Task: estimate the r2SCAN+rVV10 result for the band of the O-H stretch of weakly hydrogen-bonded OH bonded to Si (the higher in wavenumber of 2 such; one mode per cell) at the reacting site before the step O-HfBr3* + H → O-HfBr2* + HBr (earlier: HfBr4 binds at O-H and loses Br as HBr) on α-cristobalite SiO₂(101) surface with 4.9 single silanol groups per nm² (lateral cell size 1.6 nm²) (remark: such values missed their lab check in r2SCAN+rVV10).
Answer: harmonic vibrational frequency 3757 cm-1 and harmonic band position after H → D exchange 2736 cm-1